First-principles data

r2SCAN+rVV10 run on clean Mo(110), bis(cyclopentadienyl)dihydridomolybdenum adsorbed, 1.12 nm² cell (remark: the adsorbed molecule has a nearly broken bond) finished: d_min(Mo_mol–Mo_surf) = 2.64 Å